ordered Sc2Se0.5Te2.5 in Cm, isolated sheet, 2 layers
functional: rev-vdW-DF2
valence band maximum below the vacuum level: 5.51 eV

LuScSbBi, film with its surfaces parallel to the (11-20) planes, about 9 Å thick, with P for the outermost Bi
functional: DFT-PBE
valence band maximum below the vacuum level: 4.11 eV

(010) ordered Sc0.8Al0.2N surface in Immm, 4.4 Å film
functional: LAK
valence band maximum below the vacuum level: 3.73 eV

InTeI in P2_1/c, isolated sheet, 1 layer
functional: r²SCAN+D4
valence band maximum below the vacuum level: 6.40 eV